DFT results

We ran BEEF-vdW on the (110) surface of K2NaZnF6 (Fm-3m) (11.7 Å film) (remark: doubtful: it includes the strain energy of another functional's geometry) and found that its surface energy is 0.52 J m-2.